DFT results

* Sr₃Al₂Ge₄ (110) (C2/m), 7.9 Å thick film: r²SCAN surface energy 0.80 J/m2
* PdNi (112̄0) (P3m1), 5.3 Å thick film: GGA-PBEsol surface energy 2.08 J/m2
* PtCuAl (112̄0) (P3̄m1), 8.5 Å thick film: rev-vdW-DF2 (remark: doubtful: it includes the strain energy of another functional's geometry) surface energy 1.56 J/m2
* ordered Cd₀.₅Hg₀.₅Se₀.₅Te₀.₅ (112̄0) (R3m), 4.5 Å thick film: GGA-PBEsol surface energy 0.18 J/m2
* MgLaNi₂P₂ (112̄0) (P3̄m1), 5.9 Å thick film: N12 (remark: doubtful: it includes the strain energy of another functional's geometry) surface energy 1.42 J/m2
* ordered Cs₀.₅K₀.₅C (010) (Pnma), 11.7 Å thick film: optB86b-vdW (remark: doubtful: it includes the strain energy of another functional's geometry) surface energy 0.36 J/m2
* Pd₆Cu₂Ge (101̄0) (P6̄2m), 6.3 Å thick film: HSE06 (remark: doubtful: it includes the strain energy of another functional's geometry) surface energy 1.32 J/m2
* BaInTeO₆ (112̄0) (P312), 10.9 Å thick film: LDA (remark: doubtful: it includes the strain energy of another functional's geometry) surface energy 1.10 J/m2
* NbW₂ (101̄0) (P3̄m1), 7.8 Å thick film: r²SCAN+SOC surface energy 3.40 J/m2
* Pd₂Cu₃Ga₈ (010) (Cmmm), 6.1 Å thick film: PET-OMat-S (machine-learned potential) surface energy 0.91 J/m2
* CsAuSe3 (C2/c), (010) surface, 13.1 Å film: GGA-PBEsol surface energy 0.18 J/m2
* Ti₄Nb₄Zn (100) (I4/mmm), 18.7 Å thick film: BEEF-vdW (remark: doubtful: it includes the strain energy of another functional's geometry) surface energy 2.16 J/m2
* HfPdSi2 (Pmc21), (010) surface, 7.0 Å film: HSE06 (remark: doubtful: it includes the strain energy of another functional's geometry) surface energy 2.57 J/m2
* AgCuZn₂ (100) (I4̄m2), 7.4 Å thick film: LDA (remark: doubtful: it includes the strain energy of another functional's geometry) surface energy 1.47 J/m2
* ordered In₀.₄Al₀.₆P₀.₆As₀.₄ (100) (Imm2), 8.1 Å thick film: r²SCAN+D3(BJ)-ATM surface energy 0.91 J/m2
* TiSi2-type titanium digermanide (110), 6.5 Å thick film: HSE06 (remark: doubtful: it includes the strain energy of another functional's geometry) surface energy 1.34 J/m2